DFT results

Formula  Case  Method  Remark  Result
clean ruthenium (0001) surface  bis(ethylcyclopentadienyl)ruthenium adsorbed on a full inhibitor layer of FC6H4NH2 (bound by FC6H4NH2 → C6H5NF* + ½ H2; 2.5 per nm²), 1.57 nm² supercell  r2SCAN+rVV10  -  closest approach of the molecule's H to any inhibitor F atom 2.36 angstrom; height of the precursor Ru atom above the topmost heavy atom of the undisturbed layer 0.3 angstrom; Bader charge of the adsorbate 0.02 e
TiN (100), bare  reaction [C2H5S]* + Ru(tmm)(CO)3 → [C2H5S]Ru(tmm)(CO)2* + CO (Ru(tmm)(CO)3 = tricarbonyl(trimethylenemethane)ruthenium) at a full inhibitor layer of diethyl disulfide (bound by Et2S2 → 2 C2H5S*; 2.8 per nm²), less one molecule per cell,, 1.78 nm² supercell, gas pressure 10 Pa  transition-state theory on optB88-vdW//r2SCAN+rVV10  not checked against measurements; a higher saddle may lie on the way; from a constrained structure, not a true saddle; with estimated vibrations  Arrhenius activation energy of the reaction from the adsorbed state at 250 °C 2.59 eV; log10 of the first-order rate constant for reaction of the adsorbed species, in s⁻¹, at 250 °C -11.9; decadic logarithm of the reaction probability per incident molecule at 250 °C -20.9